DFT results

monoclinic Cs$_2$Sr$_2$PuO$_6$ [C2/m] by r2SCAN shifted to the HSE06 gap -> refractive index at long wavelengths 1.83, electronic permittivity 3.35, refractive index at 589 nm 1.88, birefringence at long wavelengths 0.069, birefringence at 589 nm 0.082, onset of direct absorption at 1 per μm 2.71 eV